Simulation summary

1. Al2Cu (P-3m1): DFT (r2SCAN) density of electronic states g(E) within roughly 0.2 eV on either side of the Fermi level 0.216 states/eV per atom, average electron speed at the Fermi level 10.76 10⁵ m/s
2. TiBi$_2$AlO$_6$ (R$\bar{3}$): DFT (r2SCAN) density of electronic states g(E) within roughly 0.2 eV on either side of the Fermi level 0.301 states/eV per atom
3. Ag (elemental silver), slab model of the (11$\bar{2}$0) surface, t ≈ 7 Å, outermost Ag atoms replaced with Au: DFT-PBEsol (remark: doubtful: the k-mesh, or the interpolation on it, may be too coarse) density of electronic states g(E) within roughly 0.2 eV on either side of the Fermi level 0.259 states/eV per atom
4. MnAl (P4/mmm): DFT-PBEsol density of electronic states g(E) within roughly 0.2 eV on either side of the Fermi level 0.539 states/eV per atom, average electron speed at the Fermi level 4.625 10⁵ m/s, spin polarization near E$_F$ -38.48 %, largest on-site spin moment 2.228 μ_B; vs lab value: MnAl (τ, P4/mmm): ordered moment 1.94 μB (for Mn)
5. LaTiGe2 (Cmcm), (001) surface, 4.1 Å film: DFT-PBEsol density of electronic states g(E) within roughly 0.2 eV on either side of the Fermi level 1.406 states/eV per atom
6. MoC (molybdenum monocarbide) (P6$_3$/mmc), (10$\bar{1}$0) slab, d$_{slab}$ = 7.5 Å: DFT-PBEsol density of electronic states g(E) within roughly 0.2 eV on either side of the Fermi level 0.418 states/eV per atom
7. SnHfGe2 (R3m), (11-20) surface, 4.3 Å film: DFT-PBEsol (remark: doubtful: the cells may differ in a second way, such as a distortion that only some of them made, so their differences needn't come from the stated change) density of electronic states g(E) within roughly 0.2 eV on either side of the Fermi level 0.539 states/eV per atom
8. Cr3Fe2 (C2/m): DFT (LDA) (remark: doubtful) density of electronic states g(E) within roughly 0.2 eV on either side of the Fermi level 1.206 states/eV per atom
9. TiNbC$_2$ (P4/mmm): DFT-PBE density of electronic states g(E) within roughly 0.2 eV on either side of the Fermi level 0.319 states/eV per atom, average electron speed at the Fermi level 6.422 10⁵ m/s
10. NiAs$_2$ (nickel diarsenide), slab model of the (111) surface, t ≈ 10 Å, outermost As atoms replaced with Bi: DFT-PBE density of electronic states g(E) within roughly 0.2 eV on either side of the Fermi level 0.655 states/eV per atom
11. ZrTi$_3$ (0001) (P6$_3$/mmc), d$_{slab}$ = 9.4 Å: DFT-PBE density of electronic states g(E) within roughly 0.2 eV on either side of the Fermi level 1.605 states/eV per atom
12. TiOCl (titanium(III) oxide chloride) (Pmmn), free-standing 2D crystal, number of layers: 1: DFT (r2SCAN) density of electronic states g(E) within roughly 0.2 eV on either side of the Fermi level 0.512 states/eV per atom